formula  symmetry  functional  result
CGe2Mo2Sc2  C2/m, No. 12  r²SCAN  Mo–C nearest-neighbor distance 1.98 angstrom; Sc–C nearest-neighbor distance 2.43 angstrom; Mo–Ge nearest-neighbor distance 2.52 angstrom
NbSn4Ti  I4/mcm, No. 140  r²SCAN  Ti–Nb nearest-neighbor distance 2.83 angstrom; Nb–Sn nearest-neighbor distance 2.93 angstrom
ScInGeBr6  P312  r²SCAN+rVV10  Sc–Br nearest-neighbor distance 2.66 angstrom; Ge–Br nearest-neighbor distance 2.78 angstrom; In–Br nearest-neighbor distance 3.21 angstrom
Al5Co6Ga  Cmmm, No. 65  r²SCAN  Co–Al nearest-neighbor distance 2.45 angstrom; Co–Ga nearest-neighbor distance 2.46 angstrom
Ga5Ni3Sc2  Cmc2_1, No. 36  r²SCAN  Ni–Ga nearest-neighbor distance 2.37 angstrom; Sc–Ni nearest-neighbor distance 2.65 angstrom; Sc–Ga nearest-neighbor distance 2.82 angstrom
MgCdS2  C2/m  r²SCAN  Mg–S nearest-neighbor distance 2.49 angstrom; Cd–S nearest-neighbor distance 2.53 angstrom
Be2CsF8V  R-3, No. 148  r²SCAN+U  Be–F nearest-neighbor distance 1.49 angstrom; V–F nearest-neighbor distance 1.94 angstrom; Cs–F nearest-neighbor distance 3.04 angstrom
Ni2W  Immm, No. 71  r²SCAN  W–Ni nearest-neighbor distance 2.53 angstrom
FeNiTi4  F-43m, No. 216  r²SCAN  Ti–Ni nearest-neighbor distance 2.44 angstrom; Ti–Fe nearest-neighbor distance 2.58 angstrom
P2Pd8Te  C2/m, No. 12  r²SCAN  Pd–P nearest-neighbor distance 2.31 angstrom; Pd–Te nearest-neighbor distance 2.74 angstrom
Mg3Ni4Zr  P4/mmm, No. 123  r²SCAN  Mg–Ni nearest-neighbor distance 2.64 angstrom; Zr–Ni nearest-neighbor distance 2.67 angstrom
Bi2CaIn2  P6_3/mmc, No. 194  r²SCAN+rVV10  NN In–In separation 2.80 angstrom; In–Bi nearest-neighbor distance 2.95 angstrom; Ca–Bi nearest-neighbor distance 3.28 angstrom
CLiMnNa2O7P  P2_1/m, No. 11  r²SCAN+U  C–O nearest-neighbor distance 1.28 angstrom; P–O nearest-neighbor distance 1.54 angstrom; Li–O nearest-neighbor distance 2.02 angstrom; Mn–O nearest-neighbor distance 2.09 angstrom; Na–O nearest-neighbor distance 2.26 angstrom
La3PtSi2  Pnma  r²SCAN  Pt–Si nearest-neighbor distance 2.59 angstrom; La–Pt nearest-neighbor distance 3.03 angstrom
VMo4Si3  I4/mcm  r²SCAN  NN Si–Si separation 2.40 angstrom; NN V–V separation 2.40 angstrom; V–Si nearest-neighbor distance 2.51 angstrom; Mo–Si nearest-neighbor distance 2.55 angstrom
AuSmSn  P6_3mc, No. 186  r²SCAN  Au–Sn nearest-neighbor distance 2.82 angstrom; Sm–Au nearest-neighbor distance 3.03 angstrom